formula & symmetry & case & theory & surface energy per unit area [J m-2] \\
\hline
AuSn2 & #164 & (01-12) facet & r²SCAN+rVV10 & 0.79 \\
VO2 & C2/m & (101) surface & r²SCAN & 0.56 \\
HfTaZnGa4Ge & #3 & (10-1) facet & r²SCAN & 1.41 \\
AlNbO3 & C2/m & (100) surface & r²SCAN & 1.39 \\